Simulation summary

HfCo3B (#221); rSCAN (remark: doubtful: the average over energy may be far from the value at the Fermi level itself, and can even change the other way); electronic density of states near the Fermi level (within about 0.2 eV): 0.335 states/eV per atom
Ba2Mg3In (R-3m); DFT-PBEsol; electronic density of states near the Fermi level (within about 0.2 eV): 0.832 states/eV per atom; Hill shear modulus: 16.14 GPa; E_Hill: 40.37 GPa; second-order elastic constant C11: 49.59 GPa; second-order elastic constant C12: 17.56 GPa; second-order elastic constant C13: 14.90 GPa
Pb2Ge3 (#160); DFT-PBEsol; electronic density of states near the Fermi level (within about 0.2 eV): 0.176 states/eV per atom; Hill shear modulus: 20.92 GPa; E_Hill: 54.24 GPa; second-order elastic constant C11: 74.62 GPa; second-order elastic constant C12: 27.11 GPa; second-order elastic constant C13: 29.35 GPa
LaZr5Al4 (P4/mmm); DFT-PBEsol; electronic density of states near the Fermi level (within about 0.2 eV): 0.802 states/eV per atom; Hill shear modulus: 43.95 GPa; E_Hill: 113.9 GPa; second-order elastic constant C11: 153.8 GPa; second-order elastic constant C12: 56.18 GPa; second-order elastic constant C13: 71.20 GPa